Calculated properties

| formula | case | method | remark | result |
|---|---|---|---|---|
| gas-phase reaction FeCpMe(CO)2 → FeCpMe(CO) + CO | - | a collision-limit estimate on r²SCAN-D4//PBE0-D3(BJ) | not checked against measurements | log10 of an upper bound on the high-pressure rate constant in s⁻¹ at 200 °C -0.5; log10 of an upper bound on the high-pressure rate constant in s⁻¹ at 300 °C 2.9; log10 of an upper bound on the high-pressure rate constant in s⁻¹ at 400 °C 5.4 |
| anatase-phase TiO$_2$(101) slab, bare at the start, after O → 2 Cl replacement at 2.6 O sites per nm² | reaction O(surface) + Cl2(g) → 2 Cl(surface) + 1/2 O2(g), surface unit cell of 1.16 nm² | r²SCAN+rVV10 | not checked against measurements | integral reaction energy at this coverage, averaged from zero coverage -0.50 eV |
| gaseous SeS | name: selenium monosulfide | ωB97M-V//ωB97X-D3(BJ) | - | Se 4p AO contribution to the ionized MO (vertical ionization) 52 %; S 3p AO contribution to the ionized MO (vertical ionization) 48 %; r.m.s. radius of the orbital that loses an electron on vertical ionisation 1.7 Å |
| beta-Si$_3$N$_4$ | Ir in an interstitial position, charge state -1 | r2SCAN meta-GGA | such values missed their lab check | defect-induced change in the 1s binding energy of one nitrogen atom 3.3 Å from the center of the defect (initial-state model, relative to the perfect crystal) -0.30 eV; mean initial-state N 1s binding energy shift of 3 atoms at 4.0 Å from the defect centre, relative to the pristine crystal -0.62 eV |